Calculated properties

Crystal	Symmetry	System	Functional	Remark	Result
Ge5Te6	R-3m, No. 166	-	r²SCAN	-	resistivity temperature coefficient α at room temperature 0.34 % per K; electrical resistivity at 77 K 23 μΩ·cm; ρ_wire (8 nm, 300 K, best of three axes) 110 μΩ·cm; 300 K current-weighted mean free path of conduction electrons 2.8 nm; transport relaxation time τ_tr (Drude model, 300 K) 4.8 fs; electronic thermal conductivity κ_e at room temperature estimated using the Wiedemann-Franz law 6.9 W/m-K
Ag5CuF8	I-4, No. 82	-	r²SCAN and HSE06	-	frequency of the strongest IR mode 431 cm⁻¹; band strength A of the most intense IR absorption 564 km/mol; ΣI_IR 2525 km/mol; highest polar LO phonon frequency 460 cm⁻¹
Hf2N2Se	P-3m1, No. 164	evaluated at temperature T = 300 K	r²SCAN	-	median mean free path of heat-carrying phonons 35 nm; median v_g of heat-carrying phonons 2.2 km s⁻¹; median lifetime of heat-carrying phonons 16 ps
Bi2MgTe4	R-3m, No. 166	-	r²SCAN+rVV10 and r²SCAN	-	frequency of the strongest IR mode 171 cm⁻¹; band strength A of the most intense IR absorption 1022 km/mol; ΣI_IR 3575 km/mol; highest polar LO phonon frequency 237 cm⁻¹
TlBSe3	Cc, No. 9	-	HSE06 + SOC	-	intrinsic conductivity per unit relaxation time (σ/τ) along the best-conducting principal axis at T = 900 K 0.00052 ×10¹⁸ per Ω m s; undoped electrical conductivity over relaxation time along the second principal axis at 900 K 0.00041 ×10¹⁸ per Ω m s; smallest eigenvalue of the σ/τ tensor at zero doping and 900 K 0.00031 ×10¹⁸ per Ω m s
MnZrTe3	P21/m	at 300 K	r²SCAN+rVV10	-	median phonon group velocity (heat-carrying modes, minimum-κ direction) 1.0 km s⁻¹; median heat-carrier lifetime in the least thermally conductive direction 12 ps
BaCr2O4	Pmmn	-	r²SCAN+U and HSE06	-	ε_s 11.2
Mg3Ni5O8	R-3m, No. 166	evaluated at temperature T = 300 K	r²SCAN+U	-	phonon frequency below which 50% of the heat is carried 91 cm⁻¹; phonon frequency below which 90% of the heat is carried 247 cm⁻¹
junitoite (CaZn2Si2O7·H2O)	-	-	r²SCAN	-	largest longitudinal piezoelectric stress constant 0.36 C m⁻²; longitudinal d_max 4.6 pC/N; maximum shear piezoelectric charge constant 10.4 pC/N; hydrostatic piezoelectric strain coefficient (magnitude) 1.8 pC/N; largest longitudinal piezoelectric voltage constant 65.1 mV m/N; largest electromechanical coupling k_t² 1.3 %
1T-PdTe2	-	-	r²SCAN+rVV10	-	a-axis thermal pressure coefficient at room temperature 2.5 MPa/K; thermal pressure coefficient along the b axis at room temperature 2.5 MPa/K; c-axis thermal pressure coefficient at room temperature 2.1 MPa/K
huangite CaAl6(SO4)4(OH)12	-	-	r²SCAN+rVV10	-	calcium phonon band centre 146 cm⁻¹; aluminum phonon band centre 426 cm⁻¹; hydrogen phonon band centre 1710 cm⁻¹; sulfur phonon band centre 703 cm⁻¹; oxygen phonon band centre 527 cm⁻¹
CaPtGe2	Immm	-	r²SCAN + SOC	The undoped crystal's own electrons and holes change the coefficient by 10 μV/K or more up to 10²¹ per cm³ at 300 K, up to 10²¹ at 600 K and up to 10²¹ at 900 K, and the second set's often at heavier doping and lower temperature too. Those values, of which some even have their sign reversed, hang on the overlap, and on giving electrons and holes the same relaxation time. HSE06 gives these bands no gap	thermoelectric power of the undoped crystal parallel to the a axis at room temperature -2 uV/K; thermoelectric power of the undoped crystal parallel to the a axis at 600 K -3 uV/K; thermoelectric power of the undoped crystal parallel to the a axis at 900 K -5 uV/K; thermopower S (undoped, b direction, 300 K) -10 uV/K; thermopower S (undoped, b direction, 600 K) -16 uV/K; thermopower S (undoped, b direction, 900 K) -16 uV/K